DFT results

Q: What does HSE06-D3(BJ)//r2SCAN+rVV10 give for the reaction MoOCl4 → MoOCl3* + Cl* (opening one of the surface's Si-O bonds) on Cl-terminated α-cristobalite SiO$_2$(101) (4.9 Cl/nm²) (A = 1.63 nm² per cell) (remark: not checked against measurements)?
A: The final-state energy with products adsorbed, relative to reactants at infinite separation is 1.30 eV.

Task: estimate the r2SCAN+rVV10 result for the reaction Hf(OiPr)4 → Hf(OiPr)3* + OiPr* (Hf(OiPr)4 = tetraisopropoxohafnium) on amorphous HfO2 with 6.7 OH per nm² (2.39 nm² cell) (remark: not checked against measurements; one patch of a glass that a learned potential made; other bonds change too).
Answer: final-state energy with products adsorbed, relative to reactants at infinite separation -2.81 eV

Q: What does optB88-vdW//r2SCAN+rVV10 give for the reaction [C4H9S]* + Ru(tmm)(CO)3 → [C4H9S]Ru(tmm)(CO)2* + CO (Ru(tmm)(CO)3 = tricarbonyl(trimethylenemethane)ruthenium) at a full inhibitor layer of butanethiol (bound by BuSH → C4H9S* + ½ H2; 5.0 per nm²), less one molecule per cell, on Mo(110), with half a layer of O in threefold hollows (2×1) (1.82 nm² cell) (remark: not checked against measurements; the reference layer relaxed to a lower form)?
A: The final-state energy with products adsorbed, relative to reactants at infinite separation is 1.17 eV and the net reaction energy with reactants and products at infinite separation is 1.10 eV.

Q: What does HSE06-D3(BJ)//r2SCAN+rVV10 give for the reaction Ru(EtCp)(C7H8)* + H2 → RuH(C7H8)* + EtCpH on wurtzite CoO(0001) with 5.7 bridging OH per nm² (a model of cobalt's native oxide), carrying the product of Ru(EtCp)2 → C14H17Ru* + H* (by C-H scission, and then H2O leaves to the gas, taking the surface's OH with it) (A = 1.40 nm² per cell) (remark: not checked against measurements; the precursor's own reaction is doubtful)?
A: The final-state energy with products adsorbed, relative to reactants at infinite separation is 1.42 eV and the overall reaction energy, separated reactants to separated products (annealed surface) is 1.89 eV.

Task: estimate the rev-vdW-DF2//r2SCAN+rVV10 result for the reaction C7H18NSi* + H2O → SiMe3(NEt2) + OH* at a full inhibitor layer of (diethylamino)trimethylsilane (bound by SiMe3(NEt2) → SiC7H18N* + ½ H2; 1.9 per nm²) on Ru(0001) (clean surface) (A = 1.57 nm² per cell) (remark: r2SCAN+rVV10 missed its lab check on layers' densities and losses; other bonds change too).
Answer: net reaction energy with reactants and products at infinite separation 0.53 eV and by-product desorption energy 0.94 eV

Task: estimate the r2SCAN+rVV10 result for the reaction C5H7N2* + H2 → IMe + H* at a full inhibitor layer of 1,3-dimethylimidazol-2-ylidene (bound by IMe → C5H7N2* + ½ H2; 3.4 per nm²) on Cu(111) (clean surface) (A = 1.48 nm² per cell) (remark: this method missed its lab check on layers' densities and losses).
Answer: final-state energy with products adsorbed, relative to reactants at infinite separation -0.83 eV, net reaction energy with reactants and products at infinite separation 0.51 eV, overall reaction energy, separated reactants to separated products (annealed surface) 0.39 eV and by-product desorption energy 1.35 eV

Q: What does r2SCAN+rVV10 give for the reaction Mo(cht)(CO)3 → Mo(cht)(CO)2* + CO* (and then CO leaves to the gas; Mo(cht)(CO)3 = tricarbonyl(cycloheptatriene)molybdenum) at a full inhibitor layer of bis(dimethylamino)dimethylsilane (bound by SiMe2(NMe2)2 → SiC4H12N* + C2H6N*; 1.1 per nm²), less one molecule per cell, on clean TiN(100) (A = 1.78 nm² per cell) (remark: not checked against measurements)?
A: The final-state energy with products adsorbed, relative to reactants at infinite separation is -2.24 eV and the net reaction energy with reactants and products at infinite separation is -1.25 eV.

Task: estimate the ωB97M-V//r2SCAN+rVV10 result for the reaction C4H10O3P* + H2O → BuPO3H2 + OH* at a full inhibitor layer of butylphosphonic acid (bound by BuPO3H2 + OH* → PC4H10O3* + H2O; 3.4 per nm²) on a-MoO$_3$ with 4.1 OH/nm² (Mo native oxide model) (A = 1.46 nm² per cell) (remark: r2SCAN+rVV10 missed its lab check on layers' densities and losses; one patch of a glass that a learned potential made).
Answer: net reaction energy with reactants and products at infinite separation 1.14 eV